{"formula": "TlAuP₂(112̄0) surface", "sg": "#160", "case": "slab thickness = 6.1 Å", "xc": "r2SCAN", "remark": "doubtful: it includes the strain energy of another functional's geometry", "surface energy [J/m2]": 0.28}